Calculations on Ti₆MoAl₃ in #11 with DFT (r2SCAN) yield a volume per atom of 16.4 Å³/atom.
With DFT (r2SCAN), we obtain for Ti10Ge3Si3 in P-62m a reflectivity (450 nm) of 48 %, a reflectivity (550 nm) of 55 %, a reflectivity (633 nm) of 56 % and a reflectivity (650 nm) of 56 %.